Calculated properties

According to PBEsol on HSE06 geometries, the vanadium interstitial in diamond cubic Si [Fd-3m] (charge +1, spin 2, about D2d symmetry, nucleus: Si with 4 Si at 2.35 to 2.36 Å, 4.52 Å from the atom with the most spin, mean of 8 alike) (remark: the ground state is unsure; not a gapped ground state in this method; the isotropic part lacks core polarization) has an isotropic hyperfine interaction with the ²⁹Si nucleus of -3.83 MHz and an anisotropic part b of the silicon-29 hyperfine interaction (where A∥ = a + 2b) of -0.07 MHz.